First-principles data

According to r²SCAN+rVV10 with HSE06 band edges, tetragonal Ba3In2O6(001)/monoclinic gallium oxide (100) has a ΔEv (film relative to the substrate) of 1.41 eV and a ΔEc (film relative to the substrate) of -0.641 eV.
According to r²SCAN+rVV10 with HSE06 band edges, hexagonal gallium(II) sulfide (0001)/6H silicon carbide (0001)B has a ΔEv (film relative to the substrate) of -0.965 eV and a ΔEc (film relative to the substrate) of -1.60 eV.